Simulation summary

Calculations on a neutral nickel vacancy in SrNi₂Si₂N (space group I4/mmm, #139) (supercell of 30 atoms) with HSEsol yield a density of electronic states g(E) within roughly 0.4 eV on either side of the Fermi level of 0.236 states/eV per atom.

Calculations on the (001) surface of HfPd₈Al₂ (space group Immm, #71) (d_slab = 6.1 Å) with r²SCAN yield an average nearest-neighbor distance ⟨dNN⟩ of 2.571 Å, a geometric slab thickness excluding atomic radii of 4.043 Å and a minimum atomic pair distance r_min of 2.493 Å.

With r²SCAN, we obtain for a tin-on-gallium substitution in Ir₃Ga₂Al (space group P4/mmm, #123) (1-in-8 replacement) a unit-cell parameter a of 2.948 Å, a cell parameter along the c axis of 9.678 Å, a mean distance between the dopant and its 8 nearest neighbours of 2.718 Å and a relative change in volume per atom of 2.304 %.

As measured, Au0.5Pt0.5 (alloy) has a band gap of 0 eV (metallic, no gap). With HSE12s, we obtain for PtAu (space group P4/nmm, #129) a calculated band gap of 0.00 eV.

With GGA-PBEsol, we obtain for Hf₃Co₂PtGe₃ (space group Amm2, #38) an average volume per atom of 15.3 Å^3/atom.

With r²SCAN, we obtain for the (11-20) surface of ScPd2AgGa2 (space group P-3m1) (8.8 Å film) a γ_surf of 1.34 J/m2.

Calculations on V8Ga2PbSi (space group I4/mmm) with r²SCAN (remark: doubtful: two programs disagree under PBEsol) yield a k (589 nm) of 2.903.

With HSE, we obtain for the (100) surface of B19 TiPd (d_slab = 6.8 Å) a density of electronic states g(E) within roughly 0.2 eV on either side of the Fermi level of 0.919 states/eV per atom.

Calculations on PbSe3 (space group Pnma) with r²SCAN yield a unit-cell parameter a of 8.899 Å, a cell parameter along the b axis of 7.547 Å and a cell parameter along the c axis of 7.096 Å.

With PET-OMAD-S (machine-learned potential), we obtain for the (112̄0) surface of Hf₂CSe (space group R3m, #160) (d_slab = 5.1 Å) a γ_surf of 2.15 J/m2.

With r²SCAN, we obtain for a neutral Sc-on-Zn antisite (6-fold site) in Sc2Au2Zn3 (space group C2/m) (28-atom cell, from the pure elements) a defect formation energy of 0.02 eV.

With GGA-PBEsol, we obtain for Ta₄Ir₅Zn (space group P4/mmm, #123) a density of electronic states g(E) within roughly 0.4 eV on either side of the Fermi level of 0.713 states/eV per atom.